DFT results

## Mo2C (Pbcn), F trapped at a vacancy of Mo
r2SCAN+rVV10 on rescaled r2SCAN geometries results
remark: not checked against measurements
log10 of the vacancies per host atom needed to trap half of the F (100 °C): -32.1
log10 of the vacancies per host atom needed to trap half of the F (400 °C): -17.7
log10 of the vacancies per host atom needed to trap half of the F (800 °C): -11.1